Simulation summary

Q: What does DFT (PBEsol) give for YSc2Al2N5 (R3m, No. 160)?
A: The E_f is -1.6 eV atom⁻¹.

Task: estimate the HSE06 hybrid DFT result for Cr2NiAg (P4/mmm, No. 123) (remark: doubtful: it includes the strain energy of another functional's geometry).
Answer: E_f 0.4 eV atom⁻¹

Task: estimate the HSEsol result for WP (P63/mmc).
Answer: computed band gap 0.0 eV
As measured, WP (B31, Pnma) has a band gap of 0 eV (a metal, no gap).

Q: What does DFT (PBEsol) give for Cr3Hf2Ta3C8 (P2/m, No. 10) (+4.5% uniaxial strain along [001])?
A: The computed band gap is 0.0 eV.

Q: What does r2SCAN meta-GGA give for Fe14CoCd (Cmmm, No. 65) (+2.4% biaxial strain in the (001) plane)?
A: The volume is 13 Å³ per atom.

Task: estimate the mBEEF result for Co5Ni2Ge4 (P3m1).
Answer: DOS within ~0.4 eV of E_F 0.564 states/eV per atom, spin polarisation near the Fermi level -26.53 % and maximum spin magnetic moment on a single atom 1.898 Bohr magnetons

Q: What does r2SCAN meta-GGA give for CaLa2RhO6 (R-3, No. 148)?
A: The a is 5.895 Å, the unit-cell parameter c is 13.57 Å, the crystal density is 6.302 g cm⁻³, the average nearest-neighbor distance is 2.099 Å, the distance from rhodium to the closest atom in its first coordination shell is 1.996 Å and the d_max from Rh to its first coordination shell is 1.996 Å.

Task: estimate the PBEsol+D3 result for LiO2I (P42/ncm).
Answer: elastic stiffness coefficient c33 79.84 GPa, elastic stiffness coefficient c44 19.41 GPa and Poisson's ratio (Voigt–Reuss–Hill average) 0.303

Q: What does SevenNet-l3i5+D3(BJ) (machine-learned potential) give for chalcopyrite MgGeAs2 (-1.2% biaxial strain in the (100) plane)?
A: The volume is 24 Å³ per atom.

Task: estimate the DFT (PBEsol) result for Ru6Al2GaB6 (C2/m).
Answer: E_f -0.3 eV atom⁻¹

Task: estimate the HSE06 hybrid DFT result for YGaSnSi (P4/mmm, No. 123).
Answer: computed band gap 0.0 eV

Task: estimate the DFT (PBEsol) result for SrPtO3 (P6322, No. 182).
Answer: bulk elastic modulus 98 GPa

Q: What does SCAN give for FeSi2 (Fm-3m)?
A: The DOS within ~0.2 eV of E_F is 0.841 states/eV per atom and the average band velocity magnitude at E_F is 4.348 10⁵ m/s.

Task: estimate the MACE-MPA-0+D3(BJ) (machine-learned potential) result for Cd3Zn3S4Se2 (C2/m).
Answer: bulk elastic modulus 74 GPa

Task: estimate the optB88-vdW result for LiVPtCd (F-43m, No. 216).
Answer: Poisson's ratio (Voigt–Reuss–Hill average) 0.362, v_L (polycrystal) 4.252 km/s, transverse elastic wave velocity in the polycrystal 1.978 km/s and elastic Debye temperature θ_D 266.6 K

Task: estimate the DFT (PBEsol) result for BaLiSi (P63/mmc, No. 194) (remark: doubtful).
Answer: unit-cell parameter c 8.520 Å

Task: estimate the vdW-DF3-opt2 result for Al4BN4Sb (R3m, No. 160).
Answer: DOS within ~0.2 eV of E_F 0.102 states/eV per atom

Q: What does DFT (PBEsol) give for MnFeGe (P63/mmc, No. 194) (at 9 GPa)?
A: The a is 3.996 Å, the unit-cell parameter c is 4.874 Å, the crystal density is 9.037 g cm⁻³, the average nearest-neighbor distance is 2.350 Å, the distance from iron to the closest atom in its first coordination shell is 2.307 Å and the d_max from Fe to its first coordination shell is 2.609 Å.
In the lab, MnFeGe (MnGeNi type, hexagonal, P63/mmc) at ambient pressure shows a = 4.104, c = 5.223 Å.

Task: estimate the HSE06 hybrid DFT result for PtTi (R-3m) (remark: doubtful: it includes the strain energy of another functional's geometry).
Answer: E_f -0.6 eV atom⁻¹

Task: estimate the HSE12s result for B2PSb (P3m1, No. 156).
Answer: computed band gap 0.6 eV

Task: estimate the HSE06 hybrid DFT result for Nb2MoAu2 (I4/mmm, No. 139).
Answer: elastic stiffness coefficient c33 298.1 GPa, elastic stiffness coefficient c44 69.40 GPa, Poisson's ratio (Voigt–Reuss–Hill average) 0.338, v_L (polycrystal) 4.868 km/s, transverse elastic wave velocity in the polycrystal 2.409 km/s and elastic Debye temperature θ_D 313.4 K

Task: estimate the PET-OMat-S (machine-learned potential) result for MgCr3VTe8 (R3m, No. 160).
Answer: E_f -0.3 eV atom⁻¹

Task: estimate the WC result for Ba2RhPdSn4 (Amm2, No. 38) (at 6 GPa).
Answer: DOS within ~0.2 eV of E_F 0.427 states/eV per atom

Q: What does SevenNet-l3i5 (machine-learned potential) give for Au4Ag (I4/m) (remark: without LO-TO splitting)?
A: The maximum zone-center phonon frequency (no LO-TO splitting) is 122 cm-1.